DFT results

rock-salt VC, at p = 3 GPa / PBEsol / lattice constant a 4.117 Å / density 5.994 g/cm³ / mean distance to the nearest neighbour 2.058 Å; vs experiment: VC (NaCl type, Fm-3m) at ambient pressure: a = 4.18 Å; VC (cubic, Fm-3m) at ambient pressure: density = 5.649 g/cm³
cubic ZrSrO$_{3}$ (Pm-3m, No. 221) / vdW-DF-C09 / energy relative to the Pnma structure 50.48 meV/atom